DFT results

Q: What does B3LYP-D4/C-PCM with no outer waters give for [Ru(NH3)5(H2O)]3+ in water (octahedral, doublet)?
A: The shortest bond length from Ru to ammonia is 2.079 Å, the longest bond length from Ru to ammonia is 2.118 Å and the Ru–O(water) bond distance is 2.071 Å.